Within MACE-MPA-0 (machine-learned potential), Ti4CN (Cmmm) is found to have a volume of 12.7 Å³ per atom.